Formula; Symmetry; System; Method; Result
Ga7As6Sb; R3m; -; r2SCAN meta-GGA; E_f -0.4 eV per atom
tetragonal La₂Mg; I4/mmm; -; DFT (PBEsol); "elastic stiffness constant C13 26.99 GPa; elastic stiffness constant C33 33.91 GPa; elastic stiffness constant C44 26.93 GPa; Poisson's ratio (Hill) 0.281; polycrystalline P-wave velocity 3.131 km s⁻¹; polycrystalline shear wave velocity 1.727 km s⁻¹"
Mg4VO5; I4/m; spins parallel; AM05; magnetic moment 0.3 μ_B/atom
tetragonal ZnPt₂Fe; P4/mmm; +2.4% (001) biaxial strain; SOGGA; magnetic moment 0.9 μ_B/atom